Calculated properties

When a free-standing (010) film of 6 cation layers cut from polar orthorhombic (Pca21) ZrO2 (polar axis c, 2×1 cell, bare, doped with 1 Ge for Zr per 54 Å² cell, dopants in the middle layers) is calculated with LDA on r²SCAN+rVV10 geometries (remark: not checked against measurements), the solution energy (rutile GeO2 consumed, monoclinic ZrO2 formed) is 0.404 eV per Ge and the absolute change in vacuum-level offset upon doping is 0.18 eV.

When a free-standing (001) slab of monoclinic (P21/c) Hf0.5Zr0.5O2 with 6 cation layers (Hf and Zr in alternate planes, 2×1 cell, bare, doped with 1 Ge for Hf per 53 Å² cell, dopants in the middle layers) is calculated with PBEsol on r²SCAN+rVV10 geometries (remark: not checked against measurements), the solution energy (rutile GeO2 consumed, monoclinic HfO2 formed) is 0.553 eV per Ge.